[DFT (PBEsol)] (101̄0)-oriented MgPd₃Cu₂ surface in P3̄m1, No. 164, 3.7 Å thick layer: surface energy = 1.90 J/m²